Compound & Symmetry & Case & Theory & Remark & Result \\
\hline
an extra Sn atom in amorphous sp²-bonded BN & - & charge 0, mean over cells' lowest sites & HSE06 on r2SCAN geometries & not checked against measurements; the glass is a bond-switching model; the guest binds to a flaw of the glass in some cells; an electronic state is unsure; the glass settled further in some cells & solution energy relative to a free Sn atom -2.22 eV \\
La3InC & Pm-3m, no. 221 & r2SCAN structure & LAK & - & ρ₀λ product (constant mean free path approximation) 45.9 ×10⁻¹⁶ Ω m² \\
dissociative ionization of gas-phase AsBr3 by electron impact to give AsBr2⁺ + Br + 2e⁻ & - & - & ωB97M-V//ωB97X-D3(BJ) & not checked against measurements & 0 K thermochemical threshold energy 10.85 eV \\
SiCl(CH2)(CH3)2···Si(OH)(OSiH3)3 product complex formed from SiCl(CH3)3 and Si(O)(OSiH3)3 in the gas phase & - & doublet; second reactant: a molecular model of a non-bridging oxygen, which is an Si-O radical; surface modeled: silica & PW6B95-D3(BJ)//ωB97X-D3(BJ) & not checked against measurements & relative enthalpy at 298 K (vs. separated reactants) -107.1 kJ/mol \\